Calculated properties

LAK predicts that Ir5Ni (Amm2) (at 2 GPa) has an electronic DOS in a window of about ±0.2 eV centered on the Fermi energy of 1.272 states/eV per atom.